DFT results

At the HSE06 hybrid DFT level, Sr3AgPd2Zn3Ga3 [#8] shows a calculated band gap of 0.00 eV.